Computed values

With B2GP-PLYP-D3(BJ)//ωB97X-D3(BJ), we obtain for the gas-phase electron-impact dissociative ionization e + GaH$_{2}$(OH$_{2}$) → GaH(OH$_{2}$)⁺ + H + 2e (remark: not checked against measurements) a thermodynamic threshold (T = 0 K) of 9.02 eV.
With PBE0-D3(BJ)//ωB97X-D3(BJ), we obtain for the gas-phase dissociative electron attachment e⁻ + GaMe2(NHtBu) → GaMe2⁻ + NHtBu (remark: not checked against measurements) a thermodynamic threshold (T = 0 K) of 2.66 eV.
Calculations on the gas-phase dissociative electron attachment e⁻ + ZrCp(NMe2)3 → ZrCp(NMe2)2 + NMe2⁻ with PBE0-D3(BJ)//ωB97X-D3(BJ) (remark: not checked against measurements) yield a thermodynamic threshold (T = 0 K) of 3.01 eV.
With CCSD(T)//ωB97X-D3(BJ), we obtain for the gas-phase dissociative electron attachment e⁻ + CF3CH2 → CF3 + CH2⁻ (parent molecule: 2,2,2-trifluoroethyl radical) (remark: not checked against measurements) a thermodynamic threshold (T = 0 K) of 3.94 eV.
With B2GP-PLYP-D3(BJ)//ωB97X-D3(BJ), we obtain for the gas-phase dissociative ionization e⁻ + OsMe → Os + CH3⁺ + 2 e⁻ (remark: not checked against measurements) a thermodynamic threshold (T = 0 K) of 12.26 eV.
Calculations on the gas-phase dissociative electron attachment e⁻ + NiCpH → NiH⁻ + Cp with PBE0-D3(BJ)//ωB97X-D3(BJ) (remark: not checked against measurements; a ground state's spin is unsure) yield a thermodynamic threshold (T = 0 K) of 2.35 eV.
With PBE0-D3(BJ)//ωB97X-D3(BJ), we obtain for the gas-phase dissociative electron attachment e⁻ + tBuSH → StBu + H⁻ (parent molecule: tert-butanethiol) (remark: not checked against measurements) a thermodynamic threshold (T = 0 K) of 3.02 eV.
With PBE0-D3(BJ)//ωB97X-D3(BJ), we obtain for the gas-phase dissociative ionization e⁻ + HfCl4(NCMe) → HfCl3(NCMe) + Cl⁺ + 2 e⁻ (NCMe: acetonitrile) (remark: not checked against measurements) a thermodynamic threshold (T = 0 K) of 17.47 eV.
With ωB97M-V//ωB97X-D3(BJ), we obtain for TaCl$_{4}$⁻ formation through loss of neutral OCH$_{2}$CF$_{3}$ in DEA to gaseous TaCl$_{4}$(OCH$_{2}$CF$_{3}$) (remark: not checked against measurements; a ground state's spin is unsure) a thermodynamic threshold (T = 0 K) of 2.00 eV.
With B2GP-PLYP-D3(BJ)//ωB97X-D3(BJ), we obtain for the gas-phase dissociative electron attachment e⁻ + MoCl5(NMe3) → MoCl5⁻ + NMe3 (remark: not checked against measurements) a thermodynamic threshold (T = 0 K) of -2.96 eV.
With r²SCAN-D4//ωB97X-D3(BJ), we obtain for the gas-phase dissociative ionization e⁻ + GeH3(iBu) → GeH3 + iBu⁺ (rearranged) + 2 e⁻ (remark: not checked against measurements) a thermodynamic threshold (T = 0 K) of 9.40 eV.
Calculations on the gas-phase dissociative electron attachment e⁻ + SnMe(OMe)3 → SnMe(OMe)2 + OCH3⁻ with r²SCAN-D4//ωB97X-D3(BJ) (remark: not checked against measurements) yield a thermodynamic threshold (T = 0 K) of 1.58 eV.
With B2GP-PLYP-D3(BJ)//ωB97X-D3(BJ), we obtain for the gas-phase dissociative ionization e⁻ + BH2(SiH3) → BH2 + SiH3⁺ + 2 e⁻ (remark: not checked against measurements) a thermodynamic threshold (T = 0 K) of 11.59 eV.
Calculations on CHF$_{2}$CF$_{2}$O⁻ formation through loss of neutral CF$_{3}$CH$_{2}$ in DEA to gaseous CF$_{3}$CH$_{2}$OCF$_{2}$CHF$_{2}$ (parent molecule: 1,1,2,2-tetrafluoroethyl 2,2,2-trifluoroethyl ether) with PBE0-D3(BJ)//ωB97X-D3(BJ) (remark: not checked against measurements) yield a thermodynamic threshold (T = 0 K) of -0.38 eV.
Calculations on the gas-phase dissociative ionization e⁻ + Ga(O)Me → GaMe⁺ + O + 2 e⁻ with PBE0-D3(BJ)//ωB97X-D3(BJ) (remark: not checked against measurements) yield a thermodynamic threshold (T = 0 K) of 11.98 eV.
With PBE0-D3(BJ)//ωB97X-D3(BJ), we obtain for the gas-phase dissociative ionization e⁻ + CHF2CHF2 → CHF2CHF⁺ + F + 2 e⁻ (parent molecule: 1,1,2,2-tetrafluoroethane) a thermodynamic threshold (T = 0 K) of 14.27 eV.